DFT results

Crystal & System & Method & Remark & Residual outward E_trans of escaped SiO (est., E_recoil = 14.81 eV) [eV] & Residual outward E_trans of escaped SiO (est., E_recoil = 15.66 eV) [eV] & Residual outward E_trans of escaped SiO (est., E_recoil = 17.51 eV) [eV] \\
\hline
Si0.5Ge0.5(100)-(2×1), with one H on each dimer atom, then modified (added O: 3.3 per nm²) & recoil ejection of SiO from the surface, kick along the outward normal to the group SiO as a whole with ligands that it shared with its neighbours, which has 3 Si-Ge and 1 O-Si bonds to the surface and whose Si lies 3.54 Å below the highest atom, 1.22 nm² cell at 0 K & r2SCAN molecular dynamics & not checked against measurements & 3.70 & 4.43 & 5.87 \\